Formula; System; Theory; Remark; Result
one Ga atom on free-standing monolayer 1H-MoSe2 with a vacancy of one Mo and all its six Se neighbours; -; r2SCAN+rVV10; "not checked against measurements; the empty opening is metastable; the atom falls into the opening, which then holds it; a hop in from further out wasn't calculated; leaving the opening costs more"; barrier to pass through the sheet from where it lands 0.00 eV
a free-standing (001) film of 6 cation layers cut from monoclinic (P21/c) ZrO2; 2×1 cell, bare, doped with 1 Ca for Zr and 1 O vacancy per 54 Å² cell, dopants in the outermost cation layer; r2SCAN+rVV10; not checked against measurements; "mean effective coordination number of Ca 4.0; mean bond length of Ca 2.290 Å; mean Bader charge of Ca 1.60 e; shortest distance from Ca to O vacancy 2.33 Å; mean change in the bond vectors far from the dopants 0.04 Å"
O on N's site with added H near the interface of Al2O3 on GaN(0001); 6.2 Å into the GaN from interface 2, the N face, (000-1), of GaN against Al2O3; TASK; "one site in one model; the passivant doesn't stay bonded at the defect; the same calculation in HSE06 missed its lab check"; transition level above valence band of GaN (+2/0) 1.80 eV
InN:Te (P6₃mc) with [Te] = 4.5×10²⁰ cm⁻³ (1.39% of N sites); periodically repeated neutral dopants, lattice constants fixed at the undoped r2SCAN values; DFT-r2SCAN; the same calculation in HSE06 missed its lab check; change from spin-orbit coupling in the optical effective mass (undoped host with as many electrons in rigid bands) 0.0 %
Ba-substituted perovskite SrTiO3 (4 Ba on Sr sites per 8 formula units); one quasi-random cell, (110) film at -2% biaxial strain, space group Ama2, pseudocubic axes a ≤ b, single domain at 0 K and fixed strain; DFT-PBEsol; "the same calculation in r2SCAN+rVV10 missed its lab check; for one orientation of the dopants; seems to include a switch that may be irreversible; the cell is polar, so this may be a frozen ferroelectric's response; r2SCAN+rVV10 missed a lab check of how strain shifts anatase's soft mode; omits the quantum motion that keeps real SrTiO3 non-polar"; "polarization induced by 1 MV/cm (normal to the film, in the softer sense) 60.78 μC/cm²; energy density stored at 1 MV/cm (normal to the film, in the softer sense) 2.17 J/cm³"
amorphous Ga-Zn oxide (Ga:Zn = 5:1); O atom (neighbours Ga at 1.85 Å (which has 4 O), Ga at 1.88 Å (5 O), Zn at 2.02 Å (4 O)), defect-free, quenched sample 1, 1 eV broadening, energy scale calibrated to ZnO's measured peak; LAK with a full core hole on r2SCAN geometries; "such values missed their lab check; a learned potential made the glass"; "onset of the O K-edge absorption (where the cross-section reaches 0.25 Mb) 532.47 eV; centroid of the O K-edge absorption (over 528 to 548 eV) 538.63 eV; peak energy of the O K-edge absorption (1st of 3 peaks) 533.9 eV; peak energy of the O K-edge absorption (2nd of 3 peaks) 537.2 eV; peak energy of the O K-edge absorption (3rd of 3 peaks) 540.7 eV"
S substituting for Cu at the coincidence interface of Al-terminated θ-CuAl2(001) with Ti(0001); solute coverage 1 atom per 1.08 nm², 3:15 coincidence cell, 15° rotation, Ti strained 0.1% and -3.6%; DFT-r2SCAN; "not checked against measurements; an idealized interface, with no sites tried inside the Ti; the partner has distorted; the host has moments that may be an artifact; the interface was relaxed in a higher electronic state; the conductor would break within itself first; the fracture surfaces are metastable"; free-surface segregation energy from its most stable form, off the lattice sites beside an empty Cu site, in bulk CuAl2 (negative if bound) (solute on the Ti fracture surface) -4.06 eV
clean Si(001)-(2×1) apart from the reaction site; "reaction SbH2* → SbH* + H* (decomposition of an adsorbed fragment; the group's H moves to a surface Si atom that is three or more bonds from its site, and its Sb atom bonds to a surface Si atom that is bonded to its site) at the two atoms of one dimer (Si-SbH2 and Si-H), 2.36 nm² slab cell"; HSE06-D3(BJ)//r2SCAN+rVV10; "not checked against measurements; a bare dimer is flat rather than buckled in some state"; "reaction energy -0.31 eV; reaction energy (to the product, at the best site found) -1.31 eV"